Compound; Space group; Method; Calculated band gap [eV]
rhombohedral SrPt2Al; R-3m; PBEsol; 0.00